Calculated properties

Crystal	Symmetry	Method	Remark	Formation energy per atom [eV atom⁻¹]
Ni3Pt4W2	C2/m, No. 12	rMS-RPBEl	doubtful: it includes the strain energy of another functional's geometry	-0.29
AgAu4	I4/m, No. 87	r²SCAN+SOC	doubtful: it includes the strain energy of another functional's geometry	-0.04
InGaAl6As6BiSb	Cm	OFR2	doubtful: it includes the strain energy of another functional's geometry	-0.34
SnNi2Se2S	C2/m	rev-vdW-DF2	doubtful: it includes the strain energy of another functional's geometry	-0.38